DFT results

At the ωB97M-V//ωB97X-D3(BJ) level, the gas-phase dissociative ionization e⁻ + PCl2(NHtBu) → PCl2⁺ + NHtBu + 2 e⁻ (remark: not checked against measurements) shows a thermochemical threshold energy at 0 K of 11.85 eV.